Simulation summary

With r²SCAN-D4//ωB97X-D3(BJ), we obtain for the gas-phase dissociative electron attachment e⁻ + Ru(EtCp)Et → RuEt + EtCp⁻ (remark: not checked against measurements; a species has a lower, rearranged form) a thermochemical threshold at 0 K of 2.54 eV.

Calculations on the gas-phase ion-pair formation e⁻ + CF3CH2 → CF3CH⁺ (rearranged) + H⁻ + e⁻ (parent molecule: 2,2,2-trifluoroethyl radical) with B2GP-PLYP-D3(BJ)//ωB97X-D3(BJ) (remark: not checked against measurements) yield a thermochemical threshold at 0 K of 11.89 eV.

With PBE0-D3(BJ)//ωB97X-D3(BJ), we obtain for the gas-phase dissociative electron attachment e⁻ + CuCp(PF3) → Cu(PF3)⁻ + Cp (remark: not checked against measurements) a thermochemical threshold at 0 K of 2.39 eV.

With B2GP-PLYP-D3(BJ)//ωB97X-D3(BJ), we obtain for the gas-phase dissociative ionization e⁻ + Ti(OMe)3(SMe) → Ti(OMe)2(SMe)⁺ + OCH3 + 2 e⁻ (remark: not checked against measurements) a thermochemical threshold at 0 K of 10.73 eV.